DFT results

dried a-SiO2 slab with a free OH coverage of 1.4 nm⁻² and strained Si exposed at the surface, surface Si atom (bonded to 3 O, and to O of the adsorbate; 1.3 Å below the adsorbate-free surface's top heavy atom) beside reacted MoOCl4 (inserted into a surface Si-O bond), at a coverage of 0.69/nm² / r²SCAN on r²SCAN+rVV10 geometries (remark: one small patch, and a learned potential made the glass; the surface is metastable, as it has a lower form; other products may be lower) / Bader effective charge of silicon in the ground state: 3.23 e / atoms-in-molecules (AIM) charge on Si with the core vacancy present and its charge counted: 3.47 e
elementary step SiH2I* + * → SiH2* + I* on tetragonal WSi2(112) with Si termination / harmonic transition-state theory on optB88-vdW//rev-vdW-DF2 (remark: the same calculation in rev-vdW-DF2 missed its lab check on barriers; no saddle, as the path falls straight to the products) / log10 of the forward rate constant in s⁻¹ at 200 °C: 10.0 / log10 of the forward rate constant in s⁻¹ at 300 °C: 10.3 / log10 of the forward rate constant in s⁻¹ at 400 °C: 10.6 / base-10 logarithm of the per-site reverse rate constant in s⁻¹ at 300 °C and unit coverages: 6.3